First-principles data

bare Cu(111) slab, surface Cu atom (bonded to 9 Cu, and to C and Cr of the adsorbate; level with the adsorbate-free surface's top heavy atom; one of 2 alike) beside reacted Cr(CO)6 (split into C5CrO5 (on Cu) and CO (on Cu)), adsorbed at an areal density of 1.14/nm² / r²SCAN+rVV10 (remark: other products may be lower) / smallest bonded Cu–Cu distance: 2.47 Å / d_max(Cu–Cu): 2.66 Å / interatomic distance of the Cu-C bond (substrate to adsorbate): 2.40 Å / interatomic distance of the Cu-Cr bond (substrate to adsorbate): 2.57 Å